With rev-vdW-DF2 with spin-orbit coupling, we obtain for a 5-layer stack of BN in Ab Ba Cb Bc Cb stacking (sites lettered from the bottom, anions in capitals) (remark: not checked against measurements) a conduction band minimum at M relative to the top vacuum level of -1.882 eV, a projected weight of the lowest-energy conduction band state on layer 1 from the bottom of 25 %, a projected weight of the lowest-energy conduction band state on layer 2 from the bottom of 41 %, a projected weight of the lowest-energy conduction band state on layer 3 from the bottom of 24 %, a projected weight of the lowest-energy conduction band state on layer 4 from the bottom of 9 % and a projected weight of the lowest-energy conduction band state on layer 5 from the bottom of 2 %.

Calculations on a 5-layer stack of MoS2 in AbA BcB CbC BaB AcA stacking (sites lettered from the bottom, anions in capitals) with HSE06 on r2SCAN+rVV10 geometries (remark: not checked against measurements) yield a conduction band minimum at K relative to the top vacuum level of -4.368 eV, a projected weight of the lowest-energy conduction band state on layer 1 from the bottom of 100 %, a projected weight of the lowest-energy conduction band state on layer 2 from the bottom of 0.00 %, a projected weight of the lowest-energy conduction band state on layer 3 from the bottom of 0.00 %, a projected weight of the lowest-energy conduction band state on layer 4 from the bottom of 0.00 % and a projected weight of the lowest-energy conduction band state on layer 5 from the bottom of 0.00 %.